We ran r2SCAN on TiPd$_{2}$Al$_{3}$ (#164) and found that its formation energy is -0.68 eV/atom.
When Zn$_{3}$MnS$_{4}$ (#115) is calculated with r2SCAN, the formation energy is -1.01 eV/atom.
We ran r2SCAN on Sr4Ru2O9 (P321) and found that its formation energy is -2.32 eV/atom.
We ran r²SCAN+rVV10 on LiAlAs$_{2}$O$_{7}$ (#5) and found that its formation energy is -2.03 eV/atom.
We ran r2SCAN on MnSn$_{2}$ (manganese distannide) (#140) and found that its formation energy is 0.01 eV/atom. Experimentally, it has a formation enthalpy of -27.4 kJ/mol (tetragonal, 298 K).
When La2NiSnO6 (P21/c) is calculated with r2SCAN, the formation energy is -2.71 eV/atom.
When Fe$_{13}$Ti$_{7}$O$_{30}$ (#1) is calculated with r2SCAN, the formation energy is -2.28 eV/atom.
When Ca$_{3}$LaCr$_{2}$Ti$_{2}$O$_{12}$ (#1) is calculated with r²SCAN+U, the formation energy is -3.18 eV/atom.
We ran r²SCAN+U on lammerite-β (copper(II) orthoarsenate) and found that its formation energy is -1.17 eV/atom.
When NbNiB$_{2}$ (#62) is calculated with r2SCAN, the formation energy is -0.67 eV/atom.
We ran r2SCAN on tetragonal barium yttrium tantalate and found that its formation energy is -3.48 eV/atom.
We ran r2SCAN on CaNi$_{4}$In$_{6}$ (#121) and found that its formation energy is -0.30 eV/atom.
We ran r²SCAN+rVV10 on CaFeC (P4/nmm) and found that its formation energy is 0.00 eV/atom.
When ScAlCO (#166) is calculated with r2SCAN, the formation energy is -1.92 eV/atom.
When ReRh$_{2}$Pt$_{2}$ (#139) is calculated with r2SCAN, the formation energy is -0.12 eV/atom.
We ran rev-vdW-DF2 on Sn$_{5}$Te$_{6}$ (#166) and found that its formation energy is -0.26 eV/atom.
When Ti6Pd7Al16 (Fm-3m) is calculated with r2SCAN, the formation energy is -0.68 eV/atom.
We ran r²SCAN+U on CoSeO4·5H2O (P-1) and found that its formation energy is -1.08 eV/atom.
When Mn$_{2}$NbS$_{6}$ (#12) is calculated with r2SCAN, the formation energy is -0.88 eV/atom.
When V$_{2}$GaSn$_{2}$ (#64) is calculated with r2SCAN, the formation energy is -0.14 eV/atom.
When Mg$_{3}$Hf$_{2}$Ni$_{2}$ (#65) is calculated with r2SCAN, the formation energy is -0.26 eV/atom.
When Fe$_{2}$BeSi (#139) is calculated with r2SCAN, the formation energy is -0.17 eV/atom.
We ran r2SCAN on HfCr$_{2}$ (#227) and found that its formation energy is 0.09 eV/atom.
We ran r2SCAN on orthorhombic LaTiO3 (Pnma) and found that its formation energy is -3.52 eV/atom.